monoclinic HfO2 (space group P21/c), Lu on Hf's site next to Si on Hf's site, charge -1, atom: O with 1 Si at 1.63 Å, 1 Hf at 2.04 Å and 1 Lu at 2.25 Å, 1.6 Å from the defect; HSE06 ΔSCF on r2SCAN geometries (remark: such values missed their lab check); core-level O 1s binding-energy shift (relative to the same site in the perfect crystal) 0.64 eV; core-level O 1s binding-energy shift (relative to the mean over O's sites in the perfect crystal) 0.38 eV